Calculations on Mg_Ga near the pseudomorphic Al0.25Ga0.75N/GaN(0001) heterointerface (Ga-face GaN(0001)/Al0.25Ga0.75N, interface no. 1, 3.7 Å on the GaN side) with TASK (remark: one site in one model; shallow levels aren't counted) yield a defect charge q stable over the whole GaN bandgap of -1 e.
With r2SCAN, we obtain for V_N near the interface of coherently strained Al0.5Ga0.5N on GaN(0001) (GaN side of interface 2, the N-face (000-1) of GaN facing Al0.5Ga0.5N, 6.1 Å in, 4 Ga neighbours) (remark: one site in one model; shallow levels aren't counted) a defect charge q stable over the whole GaN bandgap of 1 e.
Calculations on the Mg_Ga defect near the Al2O3-on-GaN(0001) interface (Ga-face GaN(0001)/Al2O3, interface no. 1, 6.2 Å on the GaN side) with TASK (remark: one site in one model; shallow levels aren't counted) yield a defect charge q stable over the whole GaN bandgap of -1 e.
With r2SCAN, we obtain for O_N near the Si3N4/GaN heterointerface on the polar faces (Ga-face GaN(0001)/Si3N4, interface no. 1, 3.9 Å on the GaN side) (remark: one site in one model; shallow levels aren't counted) a defect charge q stable over the whole GaN bandgap of 1 e.
Calculations on the V_N + 2F defect close to the HfO2/GaN(0001) interface (Ga-face GaN(0001)/HfO2, interface no. 1, 1.5 Å on the GaN side) with HSE06 (remark: one site in one model; shallow levels aren't counted; includes a wider rearrangement of the stack) yield a defect charge q stable over the whole GaN bandgap of 1 e.